Computed values

1. Bi2 Y1 (No. 64): PET-MAD-S 1.6 (machine-learned potential) lowest zone-center optical phonon frequency (negative if imaginary) 17.97 1/cm
2. Cu5 Ni3 (No. 10): EAM (force field) volume per atom 11.5 A^3/atom
3. In (Im-3m): DFT (PBE) DOS within ~0.2 eV of EF 0.489 states/eV per atom, c11 34.24 GPa, c12 34.18 GPa, c44 9.02 GPa, Voigt–Reuss–Hill shear modulus 2.96 GPa, E_VRH 8.60 GPa; vs experimental value: In (tetragonal, I4/mmm): shear modulus = 3.8 GPa, Young's modulus = 10.5 GPa
4. Ba1 O6 Ru1 Sr1 Ti1 (No. 99), -2.25% biaxial strain in the (110) plane: DFT-LDA DOS within ~0.2 eV of EF 0.396 states/eV per atom